First-principles data

Crystal, Symmetry, System, Method, Remark, Result
an extra Au atom in amorphous Si2N2O, -, "charge 0, mean over cells", DFT (r2SCAN), a learned potential made the glass; charge or spin leaves the guest in some cells, Bader charge of gold (Au) at the beginning of the diffusion hop -0.39 e; net magnetic moment (spin) before the hop 1 μB; distance from Au to its nearest atom at the start of migration 2.19 Å; lattice strain energy of the amorphous network before the migration jump 2.53 eV
CTa2, P-3m1, Au in an interstitial position, DFT (r2SCAN), -, Au Bader charge -1.74 e; μ(Au) 0 μB; V_rel 22.6 Å^3; shortest Au-Ta interatomic distance 2.37 Å
Al3Ru2, I4/mmm, "substitutional Au on the Al site, most stable of the symmetry-inequivalent sites", DFT (r2SCAN), -, Au Bader charge -1.65 e; μ(Au) 0 μB; V_rel 4.2 Å^3; shortest Au-Al interatomic distance 2.56 Å; shortest Au-Ru interatomic distance 2.72 Å